Calculations on a film with its surfaces parallel to the (001) planes of FeCoNi (~11 Å thick, indexed on the ordered crystal's axes, outermost Fe replaced by Al) with r2SCAN meta-GGA yield a work function φ of 4.23 eV.
Calculations on S substituting for Se in La5GaSe4 in I4/m (1 in 12) with DFT (PBEsol) yield a density of states N(E) averaged over approximately EF ± 0.4 eV of 0.515 states/eV per atom.
With PET-OMat-S (machine-learned potential), we obtain for Ir4Co3Ru2 in Imm2 a polycrystalline shear wave velocity of 3.239 km/s and a θD^el of 451.1 K.
With HSE06 hybrid DFT, we obtain for Au substituting for Pd in L12 FePd3 in Pm-3m (1 in 24) a density of states N(E) averaged over approximately EF ± 0.4 eV of 0.366 states/eV per atom, a spin polarisation near the Fermi level of -25.03 % and a largest single-site spin moment (m_max) of 3.836 μ_B.
With PET-MAD-S 1.6 (machine-learned potential), we obtain for the (010) surface of LuBiO4 in P2/c (10.8 Å film) (remark: doubtful: the cells may differ in a second way, such as a distortion that only some of them made, so their differences needn't come from the stated change) a specific surface energy of 1.20 J/m2.
With r2SCAN meta-GGA, we obtain for a film with its surfaces parallel to the (11-20) planes of SrAgCu (~11 Å thick, outermost Ag replaced by Cd) a work function φ of 3.37 eV.
With PBEsol+SOC, we obtain for HfU3N4 in Pm-3m a density of states N(E) averaged over approximately EF ± 0.4 eV of 1.473 states/eV per atom, a largest single-site spin moment (m_max) of 0.770 μ_B, a largest orbital moment magnitude on any atom of 0.780 μ_B and a mixing enthalpy with respect to Fm-3m UN and Fm-3m HfN of -3.703 meV/atom.
Calculations on ordered ZrRhIn0.25Ga0.75 in Imm2 with DFT (PBEsol) yield a bulk modulus of 154 GPa.
With SCAN, we obtain for the (100) RbO4Br surface in Pnma (film 14.1 angstroms in thickness) an electron affinity χ of 3.16 eV.
With rev-vdW-DF2, we obtain for Zr2TiSe6 in C2/m a V/N of 24.0 Å³ per atom.
Calculations on the (311) L12 Pt3Sn surface (film 7.2 angstroms in thickness) with r2SCAN meta-GGA yield an average nearest-neighbor distance ⟨dNN⟩ of 2.669 Å, a height difference between the highest and lowest nuclei in the film of 6.019 Å and a shortest interatomic distance of 2.638 Å.
Calculations on PtIBrCl in C2 with B1WC yield a theoretical band gap of 1.48 eV.
Calculations on P_S (4-fold site) in NaAsS2 in Cc (1/16 substitution) with r2SCAN meta-GGA yield a lattice parameter a of 12.71 Å, a unit-cell edge length b of 5.745 Å, a c lattice constant of 5.637 Å, an average distance from the impurity site to the 2 nearest atoms of 2.337 Å and a volume change per atom of 0.504 %.
With HSE06 hybrid DFT, we obtain for CoMgIn3 in Pm-3m a heat of formation of 0.19 eV atom⁻¹.
Calculations on Zn_Cd× in MgCdZnO3 in C2/m (36 atoms/cell) with DD-RSH-CAM yield a theoretical widest DOS gap near the Fermi level EF of 3.504 eV and a theoretical energy gap between occupied and unoccupied states of 3.504 eV.
With DFT (PBEsol), we obtain for a neutral C interstitial in Hf2Pt9Pd in P4/mmm (24-atom cell) (remark: doubtful) a density of states N(E) averaged over approximately EF ± 0.4 eV of 0.545 states/eV per atom.